First-principles data

[PBEsol] ZrScS in P4/nmm, No. 129: DOS within ~0.2 eV of EF = 0.669 states/eV per atom, G_VRH = 42.87 GPa, aggregate Young's modulus Y (VRH) = 110.1 GPa, elastic constant C11 = 150.2 GPa, elastic constant C12 = 98.61 GPa, elastic constant C13 = 61.33 GPa
[WC+SOC] ZrBe5 in P6/mmm, No. 191: DOS within ~0.2 eV of EF = 0.292 states/eV per atom